Computed values

Crystal; Functional; Shortest bond from adsorbate Al to surface Ta [Å]; Shortest bond from adsorbate Al to surface Al [Å]; Shortest bond from adsorbate I to surface Al [Å]; Al-C bond length within the adsorbate [Å]; C-H bond length within the adsorbate [Å]; Al-I bond length within the adsorbate [Å]
Al(CH3)I adsorbed on Al-terminated Al3Ta(110); rev-vdW-DF2; 2.70; 2.85; 2.83; 1.98; 1.10; 2.76